Computed values

| Compound | Symmetry | System | Functional | Remark | Calculated minimum direct band gap [eV] | observed |
|---|---|---|---|---|---|---|
| SnBiSbTe4 | - | two-dimensional (2D) nanosheet, +2% biaxial strain in its plane | r2SCAN meta-GGA | - | 0.893 | - |
| NaNCO | R3m | - | DFT (PBEsol) | - | 4.563 | - |
| rock-salt BaS | - | - | PBE+D3(BJ) | - | 2.445 | smallest direct gap = 3.94 eV (NaCl type, single crystal, 2 K, direct gap at X point) |
| tetragonal Ru2Si3 | P-4c2 | - | HSE06 hybrid DFT | - | 0.925 | band gap = 0.44 eV (tetragonal, high-temperature phase, above 1200 K, high-temperature resistivity) |
| Pb2GaTaN4 | P4mm | - | HSE06@PBE | - | 1.266 | - |
| calcite CaCO3 | - | - | PBE0 | - | 8.026 | - |
| Sn3SiO8 | P2/m | at 10 GPa | HSE06@PBE | - | 3.822 | - |
| Sn2Si3 | C2/m | - | TPSS | - | 0.345 | - |
| In3GaN4 | Cm | +2.4% biaxial strain in the (001) plane | r2SCAN meta-GGA | doubtful: the gap is so narrow that the bands may be crossed or inverted | 0.061 | - |
| Cd4Zn2S5Te | P3m1 | at 0.5 GPa | PBE0+D4 | - | 1.784 | - |
| MgTe | P63/mmc | at 8 GPa | r2SCAN meta-GGA | - | 1.259 | MgTe (zincblende, F-43m) at ambient pressure: band gap = 3.4 eV (direct, low temperature) |
| YAl3N4 | P3m1 | on the lattice of InAl3N4 | HSE06 hybrid DFT | - | 3.740 | - |